First-principles data

[transition-state theory on r²SCAN+rVV10] amorphous SiO2 with 4.1 OH per nm², reaction C5H15N2Si* + H* → CH4 + C4H12N2Si* at a full inhibitor layer of tris(dimethylamino)(methyl)silane (bound by SiMe(NMe2)3 + H* → SiC5H15N2* + C2H7N; 1.4 per nm²), 1.45 nm² cell (remark: this method missed its lab check on layers' densities and losses; one patch of a glass that a learned potential made; the slab has a lower form): kB T² d ln k_des/dT for the gaseous product at 250 °C = 0.05 eV, log10 of the pre-exponential of the product desorption step in s⁻¹ at 250 °C = 12.3, log10 of the desorption rate constant of the gaseous product in s⁻¹ at 250 °C = 11.8